Simulation summary

crystal, space group, case, theory, result
tetragonal V5S4, I4/m, "(1 0 1) surface plane, 5.9-Å-thick slab", PBEsol, N(E) within ~0.2 eV of EF 0.703 states/eV per atom
Mg2Zn3S4Se, Cm, "neutral Zn vacancy (next to 3 S and 1 Se), 30-atom cell, from the pure elements", MACE-MPA-0 (machine-learned potential), formation enthalpy 3.52 eV